DFT results

Calculations on rhombohedral B3GdO6 (R3c) with DFT (r2SCAN) yield a total magnetic moment per atom of 0.00 μ_B/atom.
With DFT (r2SCAN), we obtain for Mg2SnSiN4 (I-42m) a total magnetic moment per atom of 0.00 μ_B/atom.